* tetragonal (P42/nmc) HfO2 with La on 3.12% of the cation sites, Al on 3.12% of the cation sites and compensating vacancies on 1.56% of the O sites, stress-free, one quasi-random Hf30LaAlO63 cell: DFT (PBEsol) (remark: the same calculation in r2SCAN+rVV10 missed its lab check; the tetragonal cell is distorted, and is tetragonal only on average) total energy relative to the ferroelectric orthorhombic phase (Pca21) 7.9 meV per formula unit
* bilayer heterojunction with a SnSe$_{2}$ top layer and a polar CuInP$_{2}$Se$_{6}$ bottom layer, commensurate √3×√3/1×1 stack, 30° relative rotation, matching strain applied to the polar layer, its dipole moment directed towards SnSe$_{2}$, which faces its copper side: rev-vdW-DF2 with spin-orbit coupling (remark: not checked against measurements) valence band maximum relative to the vacuum above (at Γ in the supercell's folded zone) -5.935 eV, share of the VBM partial charge density in layer 1 from the bottom 95 %, share of the VBM partial charge density in layer 2 from the bottom 5 %, conduction band minimum relative to the vacuum above (at M in the supercell's folded zone) -5.378 eV, layer-resolved CBM weight (layer 1, numbered bottom to top) 10 %, layer-resolved CBM weight (layer 2, numbered bottom to top) 90 %
* otherwise saturated H/Si(110) surface, reaction GeH3SiH3(g) → GeH2SiH3* + H* (dissociative adsorption) at two bonded surface atoms (bare Si and bare Si), calculated in a cell of 1.25 square nanometers: transition-state theory on r2SCAN+rVV10 (remark: this method missed its lab check on barriers) base-10 logarithm of the forward reaction rate (s⁻¹ per vacant site) for the gaseous reactant at 1 Torr and 400 °C 2.2, base-10 logarithm of the forward reaction rate (s⁻¹ per vacant site) for the gaseous reactant at 1 Torr and 600 °C 2.1, base-10 logarithm of the forward reaction rate (s⁻¹ per vacant site) for the gaseous reactant at 1 Torr and 800 °C 2.0, base-10 logarithm of the forward reaction rate (s⁻¹ per vacant site) for the gaseous reactant at 1 Torr and 1000 °C 2.0, log10(k$_{f}$/s⁻¹) at 400 °C starting from the adsorbed pre-reaction complex 9.8, log10(k$_{f}$/s⁻¹) at 600 °C starting from the adsorbed pre-reaction complex 10.4
* clean Mo(110), MoOCl4 adsorbed on a full inhibitor layer of (dimethylamino)trimethylsilane (bound by SiMe3(NMe2) → SiC5H14N* + ½ H2; 2.0 per nm²), cell footprint 1.54 nm²: transition-state theory on rev-vdW-DF2//r2SCAN+rVV10 (remark: not checked against measurements; the inhibitors move aside, over an unknown barrier; with estimated vibrations) Arrhenius activation energy for molecular desorption (400 °C) 2.79 eV, log10 k$_{des}$ (k$_{des}$ in s⁻¹) for desorption of the intact molecule at 250 °C -9.3, log10 k$_{des}$ (k$_{des}$ in s⁻¹) for desorption of the intact molecule at 400 °C -3.3, log10 k$_{des}$ (k$_{des}$ in s⁻¹) for desorption of the intact molecule at 550 °C 0.5
* aqueous conversion of [Cu(C5H7NO4)(H2O)]⁻ (distorted T-shaped, singlet, ligand bound by 1 amine N and 1 carboxyl O) to [Cu(C5H7NO4)(H2O)3]⁻ (tetrahedral, singlet, ligand bound by 1 amine N), balanced by liquid water; ligand, in any protonation state: L-glutamate: LC-ωPBE-D3(BJ)/SMD//B3LYP-D4 with no outer waters (remark: not checked against measurements) standard ΔG at 25 °C 30.8 kJ mol⁻¹
* OH-terminated α-Al$_{2}$O$_{3}$(0001) with a bridging-OH coverage of 15.3 per nm², reaction O-H* + MoF6 → O-MoF5* + HF (first ligand exchange), cell cross-section 1.37 nm² parallel to the surface: HSE06-D3(BJ)//r2SCAN+rVV10 (remark: r2SCAN+rVV10 missed its lab check on barriers) activation barrier relative to an intermediate 0.14 eV, saddle-point energy relative to the separated reactants -0.53 eV, reverse barrier from an intermediate 0.86 eV, overall energy barrier including desorption (largest rise from any state to a later one) 0.64 eV
* amorphous In-Ga-Zn-O (In:Ga:Zn = 3:1:1), Ga atom (neighbours O at 1.83, 1.83, 1.91 and 1.92 Å; H at 1.95 Å; nearest metal Ga at 3.04 Å; 1.95 Å from the defect) at interstitial H (charge 0; as H on metal; nearest metals In at 1.9 Å, Ga at 2.0 Å, Zn at 2.4 Å, In at 3.5 Å and Zn at 3.6 Å): DFT (r2SCAN) (remark: a learned potential made the glass; the structure isn't a minimum in HSE06; this form is never the stable one in HSE06) integrated s spin density within the atom's PAW sphere -0.008 electrons, p-projected spin density integrated over the atomic PAW sphere 0.000 electrons, n$_{d}$↑ − n$_{d}$↓ in the atom's PAW sphere 0.017 electrons
* gas-phase dissociation AlH(nBu) → Al(nBu) + H: ωB97M-V//ωB97X-D3(BJ) (remark: not checked against measurements) BDE(0 K) 1.91 eV
* Si$_{3}$N$_{4}$ [P6$_{3}$/m, #176], β-Si$_{3}$N$_{4}$ prototype, sheared along [0001] on (11$\bar{2}$0), all other stresses zero: DFT (r2SCAN) (remark: this method missed its lab check; the crystal gives way abruptly) ideal shear strength (ISS) taken as the first peak in true stress 23.8 GPa
* cyclo[CCHCHCHCHCH]* → cyclo[CCCHCHCHCH]* + H* on the Si-terminated (110) surface of Mo$_{3}$Si: RPBE//rev-vdW-DF2 E$_{TS}$ − E$_{IS}$, with the adsorbed reactant as initial state 0.66 eV
* N on O's site in amorphous In-Ga-Zn oxide (In:Ga:Zn = 1:3:2), at an O site originally bonded to Ga at 1.85 Å, In at 2.09 Å, In at 2.09 Å: HISS (remark: a learned potential made the glass; not checked against measurements, and a related check on crystals missed; a single hole may be bound too weakly; one site in one model) E$_{c}$ − ε(+/0) 1.15 eV, E$_{c}$ − ε(0/-) 0.92 eV, ε(+/0) − E$_{v}$ 2.69 eV, ε(0/-) − E$_{v}$ 2.93 eV
* gas-phase dissociative electron attachment e⁻ + HfCp(NMe2) → HfCp + NMe2⁻: B2GP-PLYP-D3(BJ)//ωB97X-D3(BJ) (remark: not checked against measurements; spin-contaminated) E$_{th}$ (thermochemical, 0 K) 3.51 eV
* the gas-phase reaction Al(iPr)Cl2 → AlHCl2 + propene: CCSD(T)//PBE0-D3(BJ) (remark: the same calculation in ωB97M-V missed its lab check) ΔH‡_298K for a single step 152.2 kJ mol⁻¹
* diamond-cubic Ge [Fd-3m], N on Ge's site next to a vacancy of Ge, net spin 1 μB at charge -2 and 0 μB at charge -3: HISS (remark: such values missed their lab check) classical (Franck-Condon) emission energy for radiative electron capture at charge -2 0.08 eV, E$_{abs}$ for electron photoemission to the conduction band from q = -3 (vertical) 0.34 eV, vertical optical emission energy, defect to valence band, charge -3 before capture 0.72 eV, vertical photoionization energy for hole emission from charge state -2 0.98 eV
* InN [P6$_{3}$mc, #186], Zr substituting for In at an IDB*-type inversion domain boundary on (10$\bar{1}$0), defect charge of +1: HSE06 on r2SCAN geometries (remark: not checked against measurements) E$_{seg}$ at the site nearest the fault plane, negative for binding -0.004 eV, segregation energy at the lowest-energy site near the fault (negative = bound) -0.128 eV
* gaseous Ta(allyl)Cl4, name: (allyl)tetrachlorotantalum: binary-encounter-Bethe (BEB) theory on Hartree-Fock orbitals with an ωB97M-V threshold (remark: not checked against measurements; Hartree-Fock's electronic state may differ from DFT's) maximum total electron-impact ionization cross section 22.6 Å², electron energy at the ionization cross section maximum 73 eV
* gas-phase dissociative electron attachment e⁻ + GaCpMe2 → GaCpMe⁻ (rearranged) + CH3: B2GP-PLYP-D3(BJ)//ωB97X-D3(BJ) (remark: not checked against measurements) E$_{th}$ (thermochemical, 0 K) 1.46 eV
* gas-phase reaction Si(CH3)3(N(CH3)2) + Si(OH)(OSiH3)3 → Si(CH3)3(OSi(OSiH3)3) + HN(CH3)2, second reactant: a molecular model of a lone silanol; surface modeled: silica: transition-state theory with Eckart tunneling on r2SCAN-D4//ωB97X-D3(BJ) (remark: not checked against measurements) log₁₀[k$_{∞}$(100 °C)/(cm³ molec⁻¹ s⁻¹)] -21.3, log₁₀[k$_{∞}$(200 °C)/(cm³ molec⁻¹ s⁻¹)] -20.7, log₁₀[k$_{∞}$(300 °C)/(cm³ molec⁻¹ s⁻¹)] -20.3, log₁₀[k$_{∞}$(400 °C)/(cm³ molec⁻¹ s⁻¹)] -19.9
* fully strained (unrelaxed in-plane) epitaxial Pt layer on Hf(0001), 2 ML film: r2SCAN+rVV10 (remark: the slab's magnetism may be an artefact) work function (WF) 5.89 eV, nearest-neighbor distance from the first layer to substrate Hf 2.61 angstrom, magnitude of the topmost atomic layer's Hirshfeld magnetic moment per atom (spin only) 0.00 μ_B, d-band center of the top layer relative to the Fermi level -1.43 eV
* Cu$_{4}$RbS$_{3}$ [P4/mmm, #123], DFT-r2SCAN optimised crystal structure: r2SCAN + Boltzmann transport with a constant mean free path (remark: this method missed its lab check; so anisotropic that a polycrystal's value can lie far from the mean) 1/(e·abs(mean R$_{H}$)) at 295 K 0.639 ×10²² cm⁻³, μ$_{H}$(295 K) per nm of mean free path 3.26 cm²/Vs
* neutral Si–N hydrolysis of Si(NH$_{2}$)$_{3}$-N(SiH$_{3}$)$_{2}$ (Si3N4 cluster model) in water, associative mechanism, in pure water, 3 extra water molecules treated explicitly: r2SCAN-D4/SMD//B3LYP-D4 (remark: this method missed its lab check) ΔG of the reactant complex vs. separated reactants (25 °C) 6.6 kJ mol⁻¹, free energy of the Si–O bond-forming transition state TS1 relative to the isolated reactants at 25 °C 71.5 kJ mol⁻¹, relative Gibbs energy of intermediate 1 (adduct, 25 °C, separated reactants = 0) -7.6 kJ mol⁻¹, G(INT2, adduct) − G(separated reactants) at 25 °C 42.2 kJ mol⁻¹, free energy at 25 °C of the third activated complex (cleavage of the Si-N bond) with the separated reactants taken as zero 50.6 kJ mol⁻¹, relative Gibbs energy of the post-reaction complex (25 °C, separated reactants as zero) -58.1 kJ mol⁻¹
* amorphous In-Ga-Zn-O (In:Ga:Zn = 5:1:3), In atom (bonded to 5 O; to 6 O without the defect; 2.47 Å from the defect) at an O vacancy (charge +2; the missing O was bonded to 3 In and 1 Zn; nearest metals Zn at 2.1 Å, In at 2.5 Å, In at 2.8 Å, In at 2.9 Å and Zn at 3.2 Å): LAK on r2SCAN geometries (remark: such values missed their lab check, which had only other elements; a learned potential made the glass; includes a lasting rearrangement of the glass) QCC C_Q for In-115 211 MHz
* gas-phase dissociative ionization e⁻ + Zn(nBu) → Zn⁺ + nBu + 2 e⁻: ωB97M-V//ωB97X-D3(BJ) (remark: not checked against measurements) E$_{th}$ (thermochemical, 0 K) 9.87 eV
* otherwise pristine Si(001)-2×1 surface except for one P atom located just underneath the site, reaction H* + H* → H2(g) (recombinative desorption) at neighbouring atoms of two dimers in one row (Si-H and Si-H), cell cross-section 2.36 nm² parallel to the surface: transition-state theory on RPBE//r2SCAN+rVV10 (remark: r2SCAN+rVV10 missed its lab check on barriers; a bare dimer is flat rather than buckled in some state; its electronic state is in doubt) log10 k (k in s⁻¹) at 400 °C -4.0, log10 k (k in s⁻¹) at 600 °C 0.0, log10 k (k in s⁻¹) at 800 °C 2.6, log10 k (k in s⁻¹) at 1000 °C 4.3
* an O vacancy near the interface of orthorhombic Hf0.5Zr0.5O2(100) on amorphous SiO2, 1.8 Å into the orthorhombic Hf0.5Zr0.5O2 from interface 1, total charge 0, reaction: the O vacancy + H2 → 2 H on its cations: hybrid DFT (HSE06) (remark: one path at one site in one model; an end point may not be fully relaxed; the path dips below its end; not checked against measurements) E$_{FS}$ − E$_{IS}$ -1.10 eV
* InP, In vacancy (V$_{\mathrm{In}}$), charge 0, spin 1/2, about Cs symmetry, nucleus: P with 3 P at 2.25 Å, part of the defect, 5.2 Å from the atom with the most spin: PBEsol on HSE06 geometries (remark: a lower, rearranged state exists; the state is in doubt) atomic spin population (Voronoi partitioning) 0.002 electrons
* the aqueous equilibrium C3H4NS⁺ ⇌ C3H3NS + H⁺, ligand, in any protonation state: thiazole: PBE0-D3(BJ)/SMD//B3LYP-D4 with no outer waters and a literature proton hydration energy (remark: the same calculation in ωB97M-V/SMD missed its lab check; the method's mean absolute error on like measurements is 3.8 log units) ionisation constant pKa at 25 °C 0.9
* Os–F bond scission on electron attachment to gas-phase OsF giving Os⁻ and neutral F: ωB97M-V//ωB97X-D3(BJ) (remark: not checked against measurements; includes a large, rough spin-orbit shift) E$_{th}$ (thermochemical, 0 K) 3.62 eV
* α-PbO2-type SnO2, stress-free: DFT (LDA) (remark: the same calculation in r2SCAN+rVV10 missed its lab check; the α-PbO2-type cell's phonons weren't tested) relative phase energy E − E(rutile) 35.9 meV per formula unit
* TiCl$_{4}$ on a fluorinated monoclinic HfO$_{2}$(001) slab with 7.6 F in bridging sites per nm², coverage 0.95 × 10¹⁴ cm⁻², molecular state: r2SCAN+rVV10 (remark: one of several forms of this termination; the surface is metastable, as it has a lower form) closest bonding distance of adsorbate Cl to surface Hf 2.60 angstrom, closest bonding distance of adsorbate Ti to surface O 1.90 angstrom, largest Δd(Ti-Cl) on adsorption 0.254 angstrom
* Ir$_{4}$Ba$_{3}$Ge$_{16}$ [I4/mmm, #139], DFT-r2SCAN optimised crystal structure: LAK Sharvin conductance per unit area through the (001) plane 0.265 ×10¹⁵ S/m², Sharvin conductance per unit area through the (100) plane 0.329 ×10¹⁵ S/m², Sharvin conductance per unit area through the (110) plane 0.327 ×10¹⁵ S/m², Sharvin conductance per unit area through the (101) plane 0.328 ×10¹⁵ S/m², Sharvin conductance per unit area through the (111) plane 0.326 ×10¹⁵ S/m²
* InGaZnO$_{4}$ in the amorphous phase, Zn atom (bonded to 4 O; 3.94 Å from the defect) at interstitial H (charge +1; as a hydroxyl; nearest metals Zn at 2.2 Å, Ga at 2.4 Å, In at 2.7 Å, Ga at 2.8 Å and In at 2.9 Å): DFT (r2SCAN) (remark: not checked against measurements; a learned potential made the glass; without the cell's charged background, about 0.2 eV higher per unit of positive charge; with the core hole its sign may differ) Zn 1s binding energy shift in the initial-state approximation, relative to the Zn mean in the pristine film 0.31 eV, Zn 1s binding energy shift without final-state effects, relative to the same atom in the absence of the defect 0.12 eV